Q: What does PET-OMat-S (machine-learned potential) give for tetragonal MgKSb (space group P4/nmm) ((001) plane strained biaxially by -1%)?
A: The strain energy per atom is 1.026 meV per atom and the avg. in-plane stress (+ = tension) is -0.514 GPa.